transition-state theory on optB88-vdW//r2SCAN+rVV10 predicts that the reaction [C2H4S2]H* + Hf(NMe2)4 → [C2H4S2]Hf(NMe2)3* + HNMe2 (Hf(NMe2)4 = tetrakis(dimethylamido)hafnium) at a full inhibitor layer of 1,2-ethanedithiol (bound by ethanedithiol + OH* → C2H5S2* + H2O; 3.3 per nm²), less one molecule per cell, on amorphous HfO2 surface bearing 6.7 OH groups per nm² (A = 1.19 nm², P = 10 Pa) (remark: not checked against measurements; one patch of a glass that a learned potential made; with estimated vibrations) has a log10 of the net rate per site in s⁻¹ at 150 °C, ignoring competing reactions of 2.2, a log10 of the net rate per site in s⁻¹ at 250 °C, ignoring competing reactions of 0.3 and a log10 of the net rate per site in s⁻¹ at 350 °C, ignoring competing reactions of -1.0.